Calculated properties

rhombohedral Cd4ZnS5 (space group #160) by PET-OMat-S+D3(BJ) (machine-learned potential) → bulk modulus 61 GPa
V5Mo2 (space group C2/m), (100) surface, 4.5 Å film by r²SCAN → mean distance to the nearest neighbour 2.350 Å, distance between the film's outermost nuclei 3.371 Å, shortest distance between two atoms 2.285 Å
monoclinic Hf2PtSe4Te2 (space group #8), 2D sheet, 1 layer by r2SCAN+D3(BJ) (remark: doubtful) → ionization potential 4.99 eV
triclinic AlGa4N3As2 (space group #1) by v2-sregTM → calculated band gap 1.01 eV
monoclinic Mo5S7SeTe2 (space group #8), 2D sheet, 2 layers by rVV10 → cleavage energy 0.47 J/m2
orthorhombic SnIn2GeP4 (space group #42), neutral phosphorus monovacancy (V(P)) (site 1 of 2), 32-atom cell by SOGGA → density of states within about 0.4 eV of the Fermi level 0.178 states/eV per atom
orthorhombic K3F2Br (space group #71), (100) surface plane, 4.3 Å film by PBEsol → ionization potential 5.36 eV
orthorhombic TaRh2 (space group #62), (001) surface plane, 16.5 Å film by r²SCAN → surface energy 2.42 J/m2
monoclinic Sn4PbSe5S (space group #12) by optB88-vdW (remark: doubtful: it includes the strain energy of another functional's geometry) → energy of mixing from Sn5Se5S and Pb5Se5S in the C2/m structure -11.04 meV/atom
rhombohedral HgZn3Se2Te2 (space group #160) by HSE06 (remark: doubtful) → calculated widest gap near the Fermi level 0.505 eV
monoclinic MgCuInTe3 (space group #8), gallium at the indium position (Ga(In)), 1 in 6 by r2SCAN0 → calculated widest gap near the Fermi level 2.318 eV, calculated gap between filled and empty levels 2.318 eV
tetragonal CaZn3Ga (space group #107) by WC (remark: doubtful: it includes the strain energy of another functional's geometry) → formation energy -0.29 eV/atom
trigonal Y3Bi2S (space group #164), molybdenum at the bismuth position (Mo(Bi)), 1 in 8 by HSE06 → density of states within about 0.4 eV of the Fermi level 0.229 states/eV per atom
monoclinic Ga5AlP4As2 (space group #8), neutral arsenic monovacancy (V(As)), 36-atom cell by PBEsol → calculated widest gap near the Fermi level 0.455 eV, calculated gap between filled and empty levels 0.000 eV
Ga3PAsSb (space group P3m1), Se substituting for P (site 1 of 2), 1 in 8 by HSE06 → calculated gap between filled and empty levels 0.000 eV
monoclinic Al6PAs5 (space group #8), gallium at the aluminum position (Ga(Al)) (site 3 of 4), 1 in 18 by PBEsol → lattice constant a 6.912 Å, lattice constant b 11.97 Å, lattice constant c 6.912 Å, mean distance from the doped site to its 4 nearest neighbours 2.443 Å, change in volume per atom -0.056 %